First-principles data

Task: estimate the r2SCAN+rVV10//rev-vdW-DF2 result for SiH2F2 adsorbed on the Si/Ti-terminated Ti5Si3(0001) surface (remark: the same calculation in rev-vdW-DF2 missed its lab check on binding energies; run without spin, with rev-vdW-DF2's change with spin added; the program warned about an electronic state).
Answer: Gibbs adsorption energy within the harmonic approximation at 200 °C and 10 Pa -1.26 eV, Gibbs adsorption energy within the harmonic approximation at 300 °C and 10 Pa -0.99 eV and Gibbs adsorption energy within the harmonic approximation at 400 °C and 10 Pa -0.72 eV